Calculated properties

LAK with a full core hole on r²SCAN geometries gives an O atom (neighbours Zn at 1.96 Å (which has 4 O), In at 2.05 Å (4 O), In at 2.14 Å (5 O); 2.45 Å from the defect) at an O vacancy (charge +2; the missing O was bonded to 2 In and 1 Ga; nearest metals In at 2.2 Å, Ga at 2.5 Å, In at 2.5 Å, Zn at 3.4 Å and In at 3.9 Å) in amorphous oxide with a metal composition of In:Ga:Zn = 1:1:2 (1 eV broadening, energy scale calibrated to ZnO's measured peak) (remark: not checked against measurements; a learned potential made the glass; includes a lasting rearrangement of the glass) an O K-edge absorption cross section at the 1st of 2 peaks of 0.72 Mb and an O K-edge XANES peak height (absolute cross section, 2nd of 2 peaks) of 0.87 Mb.
r²SCAN with a full core hole gives an O atom (neighbours In at 2.09 Å (which has 6 O), In at 2.14 Å (6 O), In at 2.18 Å (6 O), In at 2.48 Å (5 O)) in amorphous oxide with a metal composition of In:Ga:Zn = 3:1:1 (defect-free, quenched sample 4, 1 eV broadening, energy scale calibrated to ZnO's measured peak) (remark: not checked against measurements; a learned potential made the glass) an O K-edge absorption cross section at the 1st of 2 peaks of 0.87 Mb and an O K-edge XANES peak height (absolute cross section, 2nd of 2 peaks) of 0.89 Mb.
r²SCAN with a full core hole predicts that an O atom (neighbours Ga at 1.79 Å (which has 4 O), Ga at 1.82 Å (4 O), In at 2.55 Å (4 O); 2.3 Å from the defect) at an O vacancy (charge 0; the missing O was bonded to 2 In and 1 Ga; nearest metals In at 1.0 Å, In at 2.2 Å, Ga at 2.9 Å, Ga at 3.4 Å and Zn at 3.7 Å) in a-InGaZnO4 (cooling rate 270 K/ps) (1 eV broadening, energy scale calibrated to ZnO's measured peak) (remark: not checked against measurements; a learned potential made the glass; the structure isn't a minimum in HSE06) has an O K-edge absorption cross section at the 1st of 3 peaks of 1.01 Mb, an O K-edge XANES peak height (absolute cross section, 2nd of 3 peaks) of 0.52 Mb and a σ_peak (O K-edge XAS, peak 3 of 3) of 0.47 Mb.
r²SCAN with a full core hole predicts that an O atom (neighbours Zn at 1.96 Å (which has 4 O), Zn at 1.99 Å (4 O), Zn at 2.06 Å (5 O), In at 2.12 Å (5 O)) in amorphous In-Zn-O with In:Zn = 1:3 (defect-free, quenched sample 2, 1 eV broadening, energy scale calibrated to ZnO's measured peak) (remark: not checked against measurements; a learned potential made the glass) has an O K-edge absorption cross section at the 1st of 2 peaks of 0.96 Mb and an O K-edge XANES peak height (absolute cross section, 2nd of 2 peaks) of 0.71 Mb.
LAK with a full core hole on r²SCAN geometries predicts that an O atom (neighbours Ga at 1.83 Å (which has 5 O), In at 2.08 Å (5 O), In at 2.11 Å (6 O)) in amorphous oxide with a metal composition of In:Ga:Zn = 3:1:2 (defect-free, quenched sample 2, 1 eV broadening, energy scale calibrated to ZnO's measured peak) (remark: not checked against measurements; a learned potential made the glass) has an O K-edge absorption cross section at the 1st of 4 peaks of 1.13 Mb, an O K-edge XANES peak height (absolute cross section, 2nd of 4 peaks) of 0.75 Mb, a σ_peak (O K-edge XAS, peak 3 of 4) of 0.61 Mb and a σ_peak (O K-edge, peak 4 of 4) of 0.46 Mb.
LAK with a full core hole on r²SCAN geometries gives an O atom (neighbours Zn at 1.92 Å (which has 4 O), Zn at 1.94 Å (4 O), In at 2.01 Å (4 O); 3.12 Å from the defect) at an O vacancy (charge +2; the missing O was bonded to 3 In; nearest metals In at 2.5 Å, In at 2.5 Å, In at 2.5 Å, In at 3.3 Å and Zn at 3.4 Å) in amorphous In-Ga-Zn oxide (In:Ga:Zn = 2:1:2) (1 eV broadening, energy scale calibrated to ZnO's measured peak) (remark: not checked against measurements; a learned potential made the glass; includes a lasting rearrangement of the glass) an O K-edge absorption cross section at the 1st of 3 peaks of 0.33 Mb, an O K-edge XANES peak height (absolute cross section, 2nd of 3 peaks) of 0.87 Mb and a σ_peak (O K-edge XAS, peak 3 of 3) of 0.38 Mb.
r²SCAN with a full core hole gives an O atom (neighbours Ga at 1.89 Å (which has 4 O), Zn at 2.02 Å (4 O), In at 2.24 Å (6 O), In at 2.42 Å (5 O); 2.7 Å from the defect) at an O vacancy (charge 0; the missing O was bonded to 4 In; nearest metals In at 1.7 Å, In at 1.9 Å, In at 2.1 Å, In at 2.6 Å and Zn at 3.2 Å) in amorphous In-Ga-Zn oxide (In:Ga:Zn = 5:1:3) (1 eV broadening, energy scale calibrated to ZnO's measured peak) (remark: not checked against measurements; a learned potential made the glass; it may ionize in a larger cell) an O K-edge absorption cross section at the 1st of 2 peaks of 0.97 Mb and an O K-edge XANES peak height (absolute cross section, 2nd of 2 peaks) of 0.95 Mb.
LAK with a full core hole on r²SCAN geometries gives an O atom (of a hydroxyl; neighbours Zn at 2.04 Å (which has 4 O), Zn at 2.05 Å (4 O), In at 2.24 Å (6 O); H at 0.970 Å; 0.97 Å from the defect) at interstitial H (charge +1; as a hydroxyl; nearest metals Zn at 2.5 Å, Zn at 2.5 Å, In at 2.8 Å, In at 2.9 Å and In at 3.1 Å) in amorphous In-Zn-O with In:Zn = 1:1 (1 eV broadening, energy scale calibrated to ZnO's measured peak) (remark: not checked against measurements; a learned potential made the glass) an O K-edge absorption cross section at the 1st of 3 peaks of 1.33 Mb, an O K-edge XANES peak height (absolute cross section, 2nd of 3 peaks) of 1.12 Mb and a σ_peak (O K-edge XAS, peak 3 of 3) of 0.44 Mb.
r²SCAN with half a core hole gives an O atom (neighbours Ga at 1.83 Å (which has 5 O), Zn at 1.95 Å (4 O), In at 2.06 Å (6 O)) in amorphous oxide with a metal composition of In:Ga:Zn = 1:1:4 (defect-free, quenched sample 3, 1 eV broadening, energy scale calibrated to ZnO's measured peak) (remark: not checked against measurements; a learned potential made the glass) an O K-edge absorption cross section at the 1st of 3 peaks of 1.08 Mb, an O K-edge XANES peak height (absolute cross section, 2nd of 3 peaks) of 0.91 Mb and a σ_peak (O K-edge XAS, peak 3 of 3) of 0.53 Mb.
LAK with a full core hole on r²SCAN geometries predicts that an O atom (neighbours Ga at 1.82 Å (which has 4 O), Ga at 1.83 Å (4 O), Ga at 1.85 Å (4 O)) in amorphous form of Ga2O3 (defect-free, quenched sample 3, 1 eV broadening, energy scale calibrated to ZnO's measured peak) (remark: not checked against measurements; a learned potential made the glass) has an O K-edge absorption cross section at the 1st of 2 peaks of 1.13 Mb and an O K-edge XANES peak height (absolute cross section, 2nd of 2 peaks) of 1.36 Mb.
r²SCAN with a full core hole gives an O atom (neighbours Zn at 1.88 Å (which has 4 O), In at 2.15 Å (5 O), In at 2.19 Å (5 O)) in amorphous oxide with a metal composition of In:Ga:Zn = 2:1:1 (defect-free, quenched sample 4, 1 eV broadening, energy scale calibrated to ZnO's measured peak) (remark: not checked against measurements; a learned potential made the glass) an O K-edge absorption cross section at the 1st of 3 peaks of 1.10 Mb, an O K-edge XANES peak height (absolute cross section, 2nd of 3 peaks) of 0.52 Mb and a σ_peak (O K-edge XAS, peak 3 of 3) of 0.40 Mb.
r²SCAN with half a core hole predicts that an O atom (neighbours Ga at 1.83 Å (which has 4 O), In at 2.05 Å (5 O), In at 2.19 Å (6 O); 2.9 Å from the defect) at an O vacancy (charge 0; the missing O was bonded to 3 In; nearest metals In at 1.7 Å, In at 1.9 Å, In at 2.6 Å, Ga at 3.4 Å and Ga at 3.5 Å) in amorphous In-Ga-O with In:Ga = 1:1 (1 eV broadening, energy scale calibrated to ZnO's measured peak) (remark: not checked against measurements; a learned potential made the glass) has an O K-edge absorption cross section at the 1st of 4 peaks of 1.03 Mb, an O K-edge XANES peak height (absolute cross section, 2nd of 4 peaks) of 0.89 Mb, a σ_peak (O K-edge XAS, peak 3 of 4) of 0.70 Mb and a σ_peak (O K-edge, peak 4 of 4) of 0.51 Mb.